Computed values

Formula, Symmetry, System, Functional, Remark, Result
Se6TlU2, Immm, under biaxial strain of +2.4% in the (001) plane, CHGNet 0.3.0 (machine-learned potential), doubtful: it relaxed to a cell whose proportions differ from the given one's by over 8%, E_strained − E_unstrained 2.271 meV per atom; average in-plane stress (σxx + σyy)/2 (tensile > 0) 0.647 GPa
Hf2Mn, I4/mmm, in the unit cell of Ta2Mn, r²SCAN, -, DOS within ~0.2 eV of EF 0.988 states/eV per atom; average electron speed at the Fermi level 3.352 10⁵ m/s; Hill shear modulus 71.71 GPa; modulus of elasticity (Hill average) 192.6 GPa; c11 362.7 GPa; c12 117.0 GPa
FeGaLa3S7, P6_3, "AFM, alternating (0001) planes", r²SCAN, doubtful: it includes the strain energy of another functional's geometry, relative energy vs. the run started from ferromagnetic order -884.3 meV per Fe atom
C2H6N10O2, P-1, 2 GPa, HSE06+D3(BJ), -, calculated energy gap 4.5 eV
Fe3NiO6, Cmmm, uniaxially strained by -1.5% along [001], r²SCAN, -, lattice parameter a 7.283 Å; b-axis lattice constant 9.659 Å; unit cell dimension c 2.898 Å; density ρ 5.250 g cm⁻³; mean nearest-neighbor separation 1.859 Å; shortest Fe nearest-neighbour distance 1.782 Å
SiGe3N4O2, P1, +4.5% biaxial strain in the (001) plane, GGA-PBEsol, -, average in-plane stress (σxx + σyy)/2 (tensile > 0) 9.787 GPa
Hg2S6SnZn3, P1, uniaxially strained by -2.4% along [100], GGA-PBEsol, -, calculated energy gap 0.4 eV
C4H9N, P21/c, +2.25% shear strain between [100] and [010], rev-vdW-DF2, doubtful: the cell may not be fully relaxed, me* 2.21 mₑ